{"formula": "GeSi2N4", "sg": "R3m", "case": "O substituting for N (site 4 of 4), 1 in 16", "xc": "DFT-r2SCAN", "theoretical largest gap near E_F [eV]": 2.171, "theoretical gap between the highest occupied and lowest unoccupied levels [eV]": 0.000}
{"formula": "orthorhombic Ta₂O₅", "sg": "Cmmm", "case": "point defect N_O (site 1 of 3), 1 in 20", "xc": "HSEsol", "remark": "doubtful", "theoretical largest gap near E_F [eV]": 2.099, "measured": "undoped Ta2O5 (phase not stated): band gap 3.9 eV"}